Calculated properties

| Compound | Functional | Remark | n-type SBH [eV] | p-type SBH [eV] |
|---|---|---|---|---|
| film of cubic Laves phase PrPt2(100) on cubic FeS2(100) | r²SCAN+rVV10 with HSE06 band edges | this method failed a lab check: a barrier's change between two metals on one substrate; 4f levels left out | 0.50 | 1.73 |
| Ti5Sn3/AlGaN2(0001) stack | r²SCAN with HSE06 band edges | this method failed its lab check | 1.26 | 2.92 |